We ran r2SCAN + T-matrix and Boltzmann transport on Se replacing C (Se_C) in beta-CSi (+2 charge state, 1 × 10²⁰ defects per cm³, excluding phonon scattering by free carriers) (remark: this method missed its lab check on dopants that give free carriers; the defect's scattering is probably a little low; may not be converged in the phonon mesh) and found that its lattice thermal conductivity κL at room temperature including only the force-constant perturbation of the defect is 351 W/(m·K).